* monoclinic hafnia, yttrium atom occupying a hafnium lattice site complexed with a scandium atom occupying a hafnium lattice site: HSE06 metastable (0/−) CTL above the VBM 1.60 eV, metastable (0/−) CTL below the CBM 4.09 eV, metastable (−/2−) CTL above the VBM 0.73 eV, metastable (−/2−) CTL below the CBM 4.96 eV